Simulation summary

ωB97M(2)//PBE0-D3(BJ) gives the gas-phase reaction Ti(OiPr)4 + HF → TiF(OiPr)3 + iPrOH (remark: not checked against measurements) a reaction enthalpy at 298 K of -40.4 kJ/mol.

ωB97M-V//ωB97X-D3(BJ) gives the gas-phase conversion of IrF6 to IrF5I via protonolysis by HI with release of HF (remark: this method missed its lab check on transition metals' reaction enthalpies; strong spin-orbit coupling is left out) a reaction enthalpy at 298 K of -72.1 kJ/mol, a Gibbs energy of reaction at 100 °C and 1 bar of -81.8 kJ/mol, a Gibbs energy of reaction at 200 °C and 1 bar of -84.2 kJ/mol, a Gibbs energy of reaction at 300 °C and 1 bar of -86.7 kJ/mol and a Gibbs energy of reaction at 400 °C and 1 bar of -89.1 kJ/mol.

ωB97M(2)//PBE0-D3(BJ) gives the gas-phase reaction GaH2(iPr) → GaH3 + propene (remark: not checked against measurements) a reaction enthalpy at 298 K of 94.5 kJ/mol.

ωB97M-V//PBE0-D3(BJ) gives the gas-phase reaction Hf(NMe2)3(NiPr2) → Hf(NHiPr)(NMe2)3 + propene (remark: not checked against measurements) a reaction enthalpy at 298 K of 71.9 kJ/mol, a Gibbs energy of reaction at 298 K and 1 bar of 13 kJ/mol, a Gibbs energy of reaction at 500 K and 1 bar of -27 kJ/mol and a Gibbs energy of reaction at 700 K and 1 bar of -68 kJ/mol.

ωB97M-V//ωB97X-D3(BJ) gives the gas-phase ligand exchange NbBr5 + AlH(CH3)2 → NbHBr4 + Al(CH3)2Br (remark: not checked against measurements) a reaction enthalpy at 298 K of -85.6 kJ/mol, a Gibbs energy of reaction at 100 °C and 1 bar of -90.3 kJ/mol, a Gibbs energy of reaction at 200 °C and 1 bar of -91.6 kJ/mol, a Gibbs energy of reaction at 300 °C and 1 bar of -92.8 kJ/mol and a Gibbs energy of reaction at 400 °C and 1 bar of -94.0 kJ/mol.

PBE0-D3(BJ)//ωB97X-D3(BJ) gives the vapor-phase ligand metathesis of MoOCl4 with AlH(CH3)2 giving MoH(O)Cl3 and Al(CH3)2Cl (remark: not checked against measurements) a reaction enthalpy at 298 K of -119.1 kJ/mol.

ωB97M(2)//PBE0-D3(BJ) gives the gas-phase reaction Rh(allyl)3 + NH3 → Rh(allyl)2(NH2) + propene (remark: not checked against measurements) a reaction enthalpy at 298 K of 90.8 kJ/mol.

r²SCAN-D4//ωB97X-D3(BJ) gives the gas-phase protolysis WH2Cp2 + N2H4 → WH(NH2NH)Cp2 + H2 (remark: the same calculation in ωB97M-V missed its lab check on transition metals' reaction enthalpies) a reaction enthalpy at 298 K of 30.3 kJ/mol.